{"formula": "Zn2SeTe", "sg": "C222", "case": "on the lattice of Mn2SeTe", "xc": "GGA-PBEsol", "⟨dNN⟩ [Å]": 2.525, "average nearest-neighbor distance at the 4-coordinate Zn site [Å]": 2.555}
{"formula": "Hf2ZrS6 (hafnium zirconium sulfide)", "sg": "C2/m", "case": "+0.5% biaxial strain in the (001) plane", "xc": "PBE+D3(BJ)", "a-axis length [Å]": 18.85, "unit-cell parameter b [Å]": 3.630, "unit-cell edge length c [Å]": 5.730, "D_calc [g/cm³]": 5.426, "⟨dNN⟩ [Å]": 2.541, "shortest center-to-vertex distance in the Hf coordination polyhedron [Å]": 2.538}
{"formula": "MgCd5O6 (magnesium cadmium oxide)", "sg": "Cm", "xc": "GGA-PBE", "average nearest-neighbor distance at the 4-coordinate Cd site [Å]": 2.227}
{"formula": "HfSSe", "sg": "P-3m1", "xc": "PBE0@PBE", "computed minimum direct energy gap [eV]": 2.554}